Computed values

crystal & space group & system & method & remark & result \\
\hline
Au$_3$NaK$_2$C$_6$ & C2/m, no. 12 & - & PBEsol & - & electron effective mass 0.36 electron masses \\
CsCl-type CaPd & Pm-3m & neutral Pd vacancy, 32-atom cell, Ca-rich & PBEsol & - & formation energy -0.3 eV \\
NbW2Ge2Si4 & I4mm & - & r2SCAN+SOC & doubtful: it includes the strain energy of another functional's geometry & formation energy -0.2 eV per atom \\
stannite-type InMn$_2$CuSe$_4$ & I$\bar{4}$2m, no. 121 & - & HISS & - & calculated widest gap near the Fermi level 2.371 eV; calculated gap between filled and empty levels 2.371 eV; largest spin moment on one atom 4.569 μB \\